First-principles data

HSE06 on r2SCAN geometries gives an O atom (neighbours Ga at 1.90 Å (which has 4 O), Ga at 1.98 Å (5 O), In at 2.20 Å (5 O), In at 2.23 Å (5 O); 2.24 Å from the defect) at an O vacancy (charge +2; the missing O was bonded to 3 In; nearest metals In at 1.9 Å, In at 2.3 Å, In at 2.3 Å, Ga at 3.0 Å and Ga at 3.5 Å) in a-InGaZnO₄ model prepared by cooling at 3 K/ps (remark: such values missed their lab check; a learned potential made the glass) a NQCC C_Q for ¹⁷O of -2.16 MHz and a ηQ of 0.28.